DFT results

Within PBEsol, a neutral Fe vacancy (V_{Fe}) in Ba2 Fe1 Nb1 O6 (P4/mmm, No. 123) (40-atom supercell, referenced to the pure elements) (remark: not the ground state) is found to have a defect formation energy of 1.7 eV.
A neutral P vacancy (V_{P}) in C2 Nb4 P1 Zn1 (P-6m2, No. 187) (32-atom supercell, referenced to the pure elements) was studied in PET-MAD-S 1.6 (machine-learned potential), where its defect formation energy equals 2.7 eV.
A neutral Rh-on-W antisite defect (Rh_{W}) (site 2 of 2) in Ir2 Rh1 W1 (Amm2, No. 38) (32-atom supercell, referenced to the pure elements) was studied in r2SCAN, where its defect formation energy equals 1.7 eV.
Within r2SCAN+SOC, a neutral Au vacancy (V_{Au}) (next to 12 Au) in Au4 Cu1 (I4/mmm, No. 139) (25-atom host supercell, Au-rich regime) (remark: doubtful: it includes the strain energy of another functional's geometry) is found to have a defect formation energy of 0.5 eV.
Within LDA, a neutral H interstitial in Ba2Pt3Zn6 (P31m) (33-atom cell, from the pure elements) (remark: doubtful: it includes the strain energy of another functional's geometry) is found to have a defect formation energy of -0.8 eV.
A neutral Al vacancy in V7Al (Cmmm) (32-atom cell, Al-rich) was studied in PBEsol, where its defect formation energy equals 3.2 eV.
A neutral Zn vacancy (V_{Zn}) in ordered Hg0.75Zn0.25S (P-43m, No. 215) (32-atom supercell, referenced to the pure elements) was studied in r2SCAN+SOC (remark: doubtful: it includes the strain energy of another functional's geometry), where its defect formation energy equals 3.9 eV.
A neutral Ga vacancy (V_{Ga}) in Ga2 La1 Rh3 (P6/mmm, No. 191) (36-atom supercell, referenced to the pure elements) was studied in r2SCAN, where its defect formation energy equals 2.8 eV.
A neutral Al vacancy (V_{Al}) in Al1 Nb1 Pd5 (P4/mmm, No. 123) (28-atom supercell, referenced to the pure elements) was studied in r2SCAN, where its defect formation energy equals 2.5 eV.
A neutral Bi vacancy (V_{Bi}) in Bi2 Ru1 Sc6 (P-62m, No. 189) (27-atom supercell, referenced to the pure elements) was studied in PBEsol, where its defect formation energy equals 3.3 eV.
Within PBEsol, neutral interstitial Si (Si_{i}) in Hf2 Ru1 Si2 (P4/mbm, No. 127) (30-atom supercell, referenced to the pure elements) is found to have a defect formation energy of 1.0 eV.
Within AM05, a neutral S-on-Zn antisite defect (S_{Zn}) (site 2 of 2) in Mg1 S3 Zn2 (P31m, No. 157) (36-atom supercell, referenced to the pure elements) (remark: doubtful: it includes the strain energy of another functional's geometry) is found to have a defect formation energy of 3.8 eV.
Within SevenNet-0 (machine-learned potential), a neutral F vacancy (V_{F}) in Al1 Cs2 F6 Na1 (Fm-3m, No. 225) (40-atom supercell, referenced to the pure elements) is found to have a defect formation energy of 4.2 eV.
Within HSE06, the neutral H interstitial (H_{i}) in ordered HfGe0.5Si0.5O4 (Cmmm, No. 65) (24-atom supercell, referenced to the pure elements) (remark: doubtful: it includes the strain energy of another functional's geometry) is found to have a defect formation energy of 1.0 eV.
A neutral Sr-on-Ba antisite (next to 3 Ba, 12 Mg and 1 Sr) in Ba3SrMg8 (P3m1) (36-atom cell, from the pure elements) was studied in PBEsol, where its defect formation energy equals 0.0 eV.
Within r2SCAN+D3(BJ)-ATM, neutral interstitial Hf (Hf_{i}) in ordered HfSnS2.5Se1.5 (P3m1, No. 156) (48-atom supercell, referenced to the pure elements) (remark: doubtful) is found to have a defect formation energy of -1.1 eV.
Within optPBE-vdW, a neutral Ga-on-Sb antisite defect (Ga_{Sb}) in Ba6 Ga1 Sb2 (P31m, No. 157) (27-atom supercell, referenced to the pure elements) (remark: doubtful: it includes the strain energy of another functional's geometry) is found to have a defect formation energy of 1.6 eV.
A neutral Hf vacancy (V_{Hf}) (site 2 of 4) in C3 Hf7 (R-3m, No. 166) (30-atom host supercell, Hf-rich regime) was studied in MACE-MPA-0 (machine-learned potential), where its defect formation energy equals 6.7 eV.
Within MACE-MPA-0 (machine-learned potential), a neutral O vacancy (V_{O}) (site 3 of 4) in Al1 La1 O6 Ti2 (Pmc2_1, No. 26) (40-atom supercell, referenced to the pure elements) is found to have a defect formation energy of 6.1 eV.
Within r2SCAN+D3(BJ)-ATM, a neutral Sc-on-In antisite in ScInN2 (C2/c) (32-atom cell, from the pure elements) is found to have a defect formation energy of -4.6 eV.
A neutral C vacancy (V_{C}) (next to 1 Hf and 5 Ta) in C4 Hf1 Ta3 (I4/mmm, No. 139) (32-atom supercell, referenced to the pure elements) was studied in HSE06 (remark: doubtful: it includes the strain energy of another functional's geometry), where its defect formation energy equals 0.9 eV.
Within HSE06, a neutral Ba-on-Mn antisite in Ba2MnZn2As2O2 (I4/mmm) (36-atom cell, from the pure elements) (remark: doubtful: it includes the strain energy of another functional's geometry) is found to have a defect formation energy of 1.3 eV.
Within HSE06, a neutral V-on-Nb antisite in NbVC (C2/m) (36-atom cell, from the pure elements) (remark: doubtful: it includes the strain energy of another functional's geometry) is found to have a defect formation energy of 0.2 eV.
A neutral Ta vacancy in TaW2Mo (Fm-3m) (32-atom cell, from the pure elements) was studied in AM05 (remark: doubtful: it includes the strain energy of another functional's geometry), where its defect formation energy equals 5.1 eV.